Simulation summary

compound; space group; case; method; defect formation energy with EF halfway between the VBM and CBM [eV]
Al4GeO8; C2/m; Cl on O's site, site 4i at 0.44 0 0.08, in the growth that favours it most; r²SCAN with HSE06 band edges; 2.00